DFT results

According to r2SCAN on r2SCAN+rVV10 geometries, a free-standing (001) slab of monoclinic (P21/c) ZrO2 with 6 cation layers (bare 2×1 supercell of 54 Å² with 1 Sn substituting for Zr, dopants in cation layer 2 from the surface) (remark: the same calculation in r2SCAN+rVV10 missed its lab check) has a segregation energy from the film's middle (negative if favorable) of -0.048 eV per Sn.